DFT results

| formula | space group | system | method | remark | result | observed |
|---|---|---|---|---|---|---|
| SnSb<sub>2</sub>S<sub>2</sub>Te<sub>2</sub> | R3m, No. 160 | two-dimensional structure, 2-layer-thick film | r2SCAN meta-GGA | doubtful | E<sub>vac</sub> − E<sub>CBM</sub> 4.08 eV | - |
| tetragonal barium tin tetrafluoride | - | two-dimensional structure, 2-layer-thick film | PBE+D3(BJ) | - | computed energy gap 3.44 eV | - |
| Ru3Sb | Pm-3m | - | GGA-PBEsol | doubtful | average band velocity magnitude at E<sub>F</sub> 2.331 10⁵ m/s | - |
| AlGa<sub>3</sub>InAs<sub>5</sub> | Imm2, No. 44 | Si-on-As substitution (site 5 of 5), 10% Si substitution | GGA-PBE | - | lattice parameter along the a axis 4.106 Å; b 4.095 Å; c-axis length 29.37 Å; mean dopant-site bond length (CN = 4) 2.434 Å; change in average atomic volume -0.438 % | - |
| Sn<sub>2</sub>ZrHfO<sub>8</sub> | I-4, No. 82 | - | GGA-PBE | - | Γ-point frequency of the computational cell's topmost phonon branch 690.2 1/cm | - |
| LaNiZnSi | Cmmm | - | GGA-PBE | - | lattice parameter along the a axis 4.160 Å; b 16.94 Å; c-axis length 4.336 Å; ρ 6.327 g/cm³; average nearest-neighbor distance ⟨d<sub>NN</sub>⟩ 2.555 Å; minimum atomic pair distance r<sub>min</sub> 2.291 Å | - |
| ZrHfCl<sub>8</sub> | P2, No. 3 | - | GGA-PBE | doubtful | hole effective mass m<sub>h</sub>* harmonically averaged over directions 2.132 m₀ | - |
| Zr2Se3S3 | Pm | sheet, 2 layers | PET-OMat-S+D3(BJ) (machine-learned potential) | - | energy of cleavage 0.39 J/m2 | - |
| CdHgS2 | P3m1 | P substituting for S (next to 1 Cd and 3 Hg), 1 in 18 | PET-OMat-S (machine-learned potential) | - | ΔE<sub>sub</sub> 1.20 eV | - |
| AlGa<sub>3</sub>As<sub>4</sub> | P-42m, No. 111 | -1.2% biaxial strain in the (001) plane | WC | - | computed largest E<sub>g</sub> near the Fermi energy 0.730 eV; computed energy gap between occupied and unoccupied states 0.730 eV | Ga0.75Al0.25As (alloy, F-43m): band gap 1.81 eV (film, 300 K, direct, reflectivity) |
| Ge<sub>4</sub>S<sub>3</sub>Se<sub>5</sub> | C2, No. 5 | (100) slab, 10.2 Å thick layer | DFT-LDA | - | computed smallest direct gap 1.197 eV | - |
| Bi<sub>2</sub>O<sub>2</sub>Te (bismuth oxytelluride) | I4/mmm, No. 139 | (101) slab, 3.8 Å thick layer | GGA-PBEsol | - | E<sub>vac</sub> − E<sub>CBM</sub> 3.69 eV | - |
| Cu2Sb-type diiron arsenide | - | (100) slab, 5.5 Å thick layer | GGA-PBE | - | average nearest-neighbor distance ⟨d<sub>NN</sub>⟩ 2.450 Å; film thickness (nucleus to nucleus) 3.976 Å; minimum atomic pair distance r<sub>min</sub> 2.446 Å | - |
| MgSiO<sub>3</sub> (magnesium metasilicate) | C2/m, No. 12 | - | MACE-MPA-0 (machine-learned potential) | - | Debye temperature Θ<sub>D</sub> from the average sound velocity 757.0 K | MgSiO3 (enstatite, Pbca): Debye temperature 734 K (298 K, from elastic constants) |
| Ga<sub>10</sub>P<sub>8</sub>SbAs | Pm, No. 6 | - | MACE-MPA-0 (machine-learned potential) | - | G<sub>VRH</sub> 38.27 GPa; Young's modulus (Voigt–Reuss–Hill average) 97.96 GPa; Γ-point frequency of the computational cell's topmost phonon branch 356.8 1/cm; mixing energy relative to Ga<sub>5</sub>P<sub>4</sub>As and Ga<sub>5</sub>P<sub>4</sub>Sb in the R3m structure 0.789 meV per atom; Hill-averaged Poisson ratio 0.280; theoretical Vickers hardness (H<sub>v</sub>, empirical model) 5.779 GPa | - |
| tetragonal silver gallium disulfide | - | (110) slab, 7.9 Å thick layer | AM05 | - | E<sub>vac</sub> − E<sub>CBM</sub> 3.79 eV | - |
| In5GaP3As3 | Cm | - | PET-OMAD-S (machine-learned potential) | - | longitudinal wave speed c<sub>L</sub> in a polycrystal 4.364 km/s; aggregate shear-wave velocity V<sub>S</sub> 2.352 km/s; Debye temperature Θ<sub>D</sub> from the average sound velocity 264.4 K | - |
| GeSi<sub>5</sub>N<sub>8</sub> | I-4, No. 82 | neutral Si monovacancy (site 2 of 2), supercell of 28 atoms | PBE+D3 | - | total magnetization of the cell 4 μ_B; largest single-site spin moment (m<sub>max</sub>) 0.435 μ_B | - |
| Ga<sub>3</sub>In<sub>2</sub>AlAs<sub>6</sub> | Cm, No. 8 | - | GGA-PBEsol | - | average volume per atom 24.5 Å3/atom | - |
| InAlO3 | R3c | neutral H interstitial, 40-atom cell | GGA-PBE | - | computed largest E<sub>g</sub> near the Fermi energy 2.111 eV; computed energy gap between occupied and unoccupied states 0.000 eV | - |
| α-molybdenum diboride | P6/mmm, No. 191 | (11-20) slab, 7.6 Å thick layer | GGA-PBEsol | - | work function 5.33 eV | - |
| Al<sub>3</sub>GaSbAs<sub>3</sub> | Amm2, No. 38 | - | GGA-PBEsol | - | G<sub>VRH</sub> 35.60 GPa; Young's modulus (Voigt–Reuss–Hill average) 90.20 GPa; Γ-point frequency of the computational cell's topmost phonon branch 362.5 1/cm; mixing energy relative to GaAl<sub>3</sub>As<sub>4</sub> and GaAl<sub>3</sub>Sb<sub>4</sub> in the Amm2 structure 40.23 meV per atom; Hill-averaged Poisson ratio 0.267; theoretical Vickers hardness (H<sub>v</sub>, empirical model) 5.375 GPa | - |
| PtPdSe2S2 | Pc | sheet, 2 layers | rev-vdW-DF2 | doubtful: the result may have an error that comes from the set-up or the analysis | avg. interlayer spacing 7.894 Å | - |
| SnO<sub>2</sub> (tin(IV) oxide) | P3<sub>1</sub>21, No. 152 | (0001) slab, 10.4 Å thick layer | DFT-LDA | - | computed smallest direct gap 1.837 eV | bulk SnO2 (P42/mnm): band gap 3.6 eV (bulk) |